r²SCAN run on hexagonal AlCOSc (space group P63mc) finished: r2SCAN full-QHA average linear CTE at 300 K = 6.5 ppm/°C, fraction of the positive contribution to thermal expansion canceled by modes with negative Grüneisen parameters at 300 K (r2SCAN) = 0.00 %
r²SCAN run on hexagonal Ni2SbTe (space group P-6m2) finished: r2SCAN full-QHA average linear CTE at 300 K = 16.0 ppm/°C, min. directional CLTE (r2SCAN, 300 K) = 14.3 ppm/°C, largest principal thermal expansion coefficient at 300 K calculated with r2SCAN = 15.0 ppm/°C